Simulation summary

Formula & Functional & Remark & Result \\
\hline
amorphous Ge$_{30}$Te$_{13}$Se$_{52}$S$_5$ (at.%) & r2SCAN with HSE06's shift & a learned potential made the glass; this method failed a lab check: Tauc gap, between like materials & theoretical optical gap E$_{opt}$ from Tauc extrapolation 1.408 eV \\
amorphous C$_{29}$H$_{35}$Si$_{36}$ (2.078 g/cc) & r2SCAN+rVV10 & a learned potential made the glass & Born effective charge averaged over C atoms -2.26 e; Born effective charge averaged over H atoms -0.43 e; Born effective charge averaged over Si atoms 2.22 e \\